Compound, Case, Method, Remark, Transition level below conduction band (0/-2) [eV]
interstitial O in amorphous InGaZnO4 (cooling rate of 3 × 10¹² K/s), "at a site where it rests at charge 0 as a peroxide ion, with O bonded to Ga at 2.04 Å, Zn at 2.13 Å, In at 2.27 Å, and O bonded to In at 2.16 Å, In at 2.20 Å", HSE06 (relaxed in HSE06), "a learned potential made the glass; not checked against measurements, and a related check on crystals missed; the RPA puts such levels lower in energy; one site in one model; includes a lasting rearrangement of the glass", 0.77